Sc4AsTe3 [I4/mmm] by vdW-DF3-opt2 (remark: doubtful: it includes the strain energy of another functional's geometry) -> energy of formation -1.23 eV per atom
Zr2Ag2InSn3 [Fmmm] by HSE06 -> volume 21.2 Å³ per atom
tetragonal Cu4Ga3SnSr2 [P-4m2] by PBEsol -> density of states within about 0.4 eV of the Fermi level 0.450 states/eV per atom
hexagonal AuSiSr [P-6m2], Cd-for-Au substitution, site fraction 1/8 by r²SCAN+SOC -> substitution energy 1.06 eV
hexagonal Ag5Au(10-10) surface [P-62m], 8.6 Å thick film by PET-OMat-S (machine-learned potential) -> surface energy 0.83 J/m²
monoclinic ordered AlAs0.1P0.7Sb0.2 [Pm] by r2SCAN -> density of states within about 0.4 eV of the Fermi level 0.231 states/eV per atom
monoclinic Ba2Se4Si [P21/m], Sn-for-Si substitution, site fraction 1/4 by DD-RSH-CAM -> computed widest gap near the Fermi level 3.467 eV, computed gap between filled and empty levels 3.467 eV
orthorhombic AsNi2Sn [Pmmn], Cd-for-Sn substitution, site fraction 1/8 by optB88-vdW -> density of states within about 0.4 eV of the Fermi level 0.536 states/eV per atom
monoclinic Ag5Ga6Mg [C2/m], neutral Ga-site vacancy (site 2 of 2), 36 atoms per supercell, pure elements as reference by HSE06 (remark: doubtful: it includes the strain energy of another functional's geometry) -> defect formation energy 0.33 eV
rhombohedral CdCrF6 [R-3] by r²SCANh -> computed gap between filled and empty levels 2.183 eV, largest spin moment on one atom 1.743 μB
AlHf5Pb2, (101) slab, t ≈ 7 Å, outermost Pb atoms replaced with Sn by r2SCAN -> work function 3.71 eV
tetragonal AuO2Rb5Te [P4/mmm] by PBEsol+D3(BJ) -> mean electron mass 0.90 electron masses
orthorhombic AsCu4La2P2 [C2221] by r2SCAN -> volume 18.4 Å³ per atom
cristobalite-like germanium(IV) selenide [I-42d], Ta-for-Ge substitution, site fraction 1/10 by PBEsol -> lattice constant a 5.755 Å, lattice constant c 9.796 Å, mean distance from the doped site to its 4 nearest neighbours 2.417 Å, change in volume per atom 1.001 %
elemental bismuth-I, Sn substitutional, site fraction 1/32 by rSCAN (remark: doubtful) -> substitution energy 0.37 eV
anatase TiO2 [I41/amd], (110) surface, 5.3 Å film by LAK (remark: doubtful: it includes the strain energy of another functional's geometry) -> surface energy 1.36 J/m² [measured: TiO2 (anatase, I41/amd): mean surface energy 0.7 J/m²]